Simulation summary

Compound & Space group & Method & Highest magnetic moment on any atom [μB] & μ$_{0M}$ [T] & Absolute spin polarisation at the Fermi level [%] & Energy advantage of parallel spin alignment over the best alternative arrangement [meV per magnetic atom] \\
\hline
FeCo$_4$Pt & P$\bar{6}$ & r2SCAN meta-GGA & 2.99 & 1.72 & 66 & 138 \\